DFT results

Formula  System  Theory  Remark  Result
Hf(NEtMe)4 adsorbed on bare β-Mo2N(001)  molecular adsorbate, areal density 0.69 nm⁻²  r²SCAN+rVV10  the surface is metastable, as it has a lower form  length of the shortest adsorbate-to-surface Hf-Mo bond 2.94 Å; length of the shortest adsorbate-to-surface N-Mo bond 2.23 Å; largest change in Hf–N bond distance upon adsorption 0.172 Å; largest change in C–N bond distance upon adsorption 0.031 Å; largest change in C–H bond distance upon adsorption 0.022 Å
HfCl4 adsorbed on bare Mo(110)  coverage 0.89 per nm², intact  r²SCAN+rVV10  -  length of the shortest adsorbate-to-surface Hf-Mo bond 2.73 Å; length of the shortest adsorbate-to-surface Cl-Mo bond 2.55 Å; largest change in Hf–Cl bond distance upon adsorption 0.391 Å